Simulation summary

Formula	Symmetry	System	experiment	Functional	Remark	Formation energy [eV/atom]
TiMg	R-3m	-	-	LDA	-	0.20
rh-indium oxide	-	-	formation enthalpy -925.92 kJ/mol, or -1.9193 eV/atom (α, 298 K)	SevenNet-l3i5+D3(BJ) (machine-learned potential)	-	-1.64
Lu2ScAlO6	No. 123	-	-	GGA-PBE	-	-2.96
GaInO3	No. 194	-	-	GGA-PBE	-	-1.69
Ga2Al3As5	No. 160	-	-	r²SCAN	-	-0.56
FeCo2Pd	P2/m	-	-	SevenNet-l3i5 (machine-learned potential)	-	0.06
Y2ScGaN4	No. 166	-	-	TPSS	doubtful: it includes the strain energy of another functional's geometry	-1.36
CdSiO3	R32	-	CdSiO3 (phase not stated): formation enthalpy -1189 kJ/mol (298 K)	MACE-MPA-0 (machine-learned potential)	-	-1.94
arsenic triselenide	-	atomically thin sheet	-	vdW-DF2	doubtful: it includes the strain energy of another functional's geometry	0.17
Ga5InN6	No. 156	-	-	r2SCAN+D3(BJ)	doubtful: it includes the strain energy of another functional's geometry	-0.52
In4Al2As5Sb	No. 8	-	-	PBEsol+D3	doubtful: it includes the strain energy of another functional's geometry	-0.20
CdHg4SSe4	No. 44	-	-	PET-MAD-S 1.6 (machine-learned potential)	-	-0.36
LuPb2AsS6	No. 123	-	-	r²SCAN	-	-0.46
Sn2ZrTiO6	No. 123	-	-	GGA-PBEsol	-	-2.33
LiAu2Sb2	I4/mmm	-	-	GGA-PBEsol	-	-0.06
lanthanum yttrium oxide	No. 156	-	-	GGA-PBE	-	-3.47
Pt3RuSiGe3	Pm	-	-	GGA-PBEsol	-	-0.55
WVSe4	No. 187	-	-	rev-vdW-DF2	-	-0.63
CaGa2P2	No. 166	-	-	PET-MAD-S 1.6 (machine-learned potential)	-	-0.81
Pb2HfNbO6	No. 123	-	-	vdW-DF-cx	doubtful: it includes the strain energy of another functional's geometry	-2.55
LiNiP	No. 62	-	-	LDA	-	-0.73
PdNiSn2	No. 31	-	-	LDA	doubtful: it includes the strain energy of another functional's geometry	-0.38
MgSnSe2	P4/mmm	-	-	MACE-MPA-0 (machine-learned potential)	-	-0.76
YRe2SiC	No. 63	-	-	GGA-PBEsol	-	-0.48
SnHg3Se3Te	No. 99	-	-	rev-vdW-DF2	-	-0.16
HgRuPBi	No. 160	-	-	SevenNet-0 (machine-learned potential)	-	-0.03
Hf2S3Se	No. 156	-	-	MACE-MPA-0 (machine-learned potential)	doubtful: it includes the strain energy of another functional's geometry	-1.51
HfSi5C3Ge3	Pm	-	-	GGA-PBEsol	-	0.20
HfSiC2	No. 186	-	-	GGA-PBEsol	-	-0.02
Ni6GeSi2	P-62m	-	-	GGA-PBE	doubtful: it includes the strain energy of another functional's geometry	-0.41
Cu6SnSb	Pmm2	-	-	r²SCAN	doubtful: it includes the strain energy of another functional's geometry	0.06
W2GeSi3	No. 39	-	-	LDA	-	-0.31